First-principles data

We ran rev-vdW-DF2 on 1T-titanium diselenide and found that its ΔE_f is -1.16 eV atom⁻¹.